Compound	Case	Functional	Remark	Formation energy E_f [eV]
rock salt MgS	neutral Mg_i, 54-atom supercell, Mg-rich conditions	PBE+D3	doubtful: it includes the strain energy of another functional's geometry	5.62